Simulation summary

## rhombohedral Ru-Cu-Al compound RuCuAl4 (11-20) [R-3m, no. 166], 6.2 Å slab
PBE results
surface energy: 1.3 J m-2

## hexagonal molybdenum monocarbide (MoC) [P63/mmc, no. 194], (10-10) slab, 5.0 Å slab
PBE results
surface energy: 2.3 J m-2